Calculated properties

| Formula | Space group | System | Theory | Remark | Result | expt. |
|---|---|---|---|---|---|---|
| Pt3Cu3Ga2 | Pmmm | constrained to the Ag3Cu3Ga2 lattice | DFT-LDA | - | near-Fermi-level density of states (DOS, window half-width ≈ 0.2 eV) 0.274 states/eV per atom | - |
| Mo4ZrN4 | I4/m | - | HSE06 hybrid DFT | doubtful: it includes the strain energy of another functional's geometry | E_form -0.47 eV atom⁻¹ | - |
| U2IrC2 | I4/mmm | - | GGA-PBEsol | - | D_calc 15.82 g/cm3; mean distance to the closest neighbouring atom 2.165 Å; lattice parameter along the a axis 3.439 Å; unit-cell edge length c 12.29 Å; average Ir-site bond length (2 nearest neighbors) 2.100 Å | a = 3.478 Å (filled MoSi2 type) |
| Li2AgAuAs4 | P1 | constrained to the Li2AgAuP4 lattice | HSE06 hybrid DFT | - | computed minimum vertical band gap 0.761 eV | - |
| AgSc4AlSe8 | P-42m | -2.4% uniaxial strain along [100] | GGA-PBEsol | - | cell volume per atom 27.4 Å3/atom | - |
| Sr2Ti2O5 | Pmmm | - | sX-LDA | - | computed Eg 0.00 eV | - |
| SnGeIn2O5 | P3m1 | - | RPA@r²SCAN | - | E_form -1.18 eV atom⁻¹ | - |
| Cd2HfZrN4 | P2/m | - | r2SCAN meta-GGA | - | computed Eg 2.10 eV | - |